Computed values

MoIr5 [P2/m] / DFT (r2SCAN) / a: 3.858 Å / lattice constant b: 3.874 Å / lattice parameter c: 6.083 Å / volumetric mass density: 20.36 g cm⁻³ / average nearest-neighbor distance: 2.688 Å / mean Mo–neighbor distance (12 nearest neighbors): 2.710 Å